Simulation summary

formula; case; method; remark; result
Si(100)(2×1)-Cl, one Cl atop each dimer atom; "etch step (*Si)GeCl3 + *Si-Cl → *Si-*Si + GeCl4(g), where the two that stay were already bonded before the step (GeCl4 leaving, with a neighbour's Cl; once the site has reacted with 2 Cl2; Ge in place of the reacting Si atom), surface area of 1.18 nm² per cell"; RPBE//r2SCAN+rVV10; "r2SCAN+rVV10 missed its lab check on barriers; includes the strain of a crowded layer"; "E_a (relative to an intermediate) 0.04 eV; reverse barrier height referenced to an intermediate 1.47 eV; highest overall barrier between any state and a later state, with the desorption step counted 0.04 eV"
amorphous SiO2 surface with an OH density of 4.1 nm⁻²; reaction O-H* + Ru(PhEt)(Et-chd) → O-Ru(PhEt)(Et-chd·H)* (Ru(PhEt)(Et-chd) = (1-ethyl-1,4-cyclohexadiene)(ethylbenzene)ruthenium), A = 1.45 nm² per cell; optB88-vdW//r2SCAN+rVV10; "r2SCAN+rVV10 missed its lab check on barriers; a higher saddle may lie on the way; a lower path may exist; an approximate top, which may be no true saddle; one patch of a glass that a learned potential made; the adsorbed and transition states count from slightly different forms of the surface; the slab has a lower form"; transition-state energy relative to the adsorbed state 0.38 eV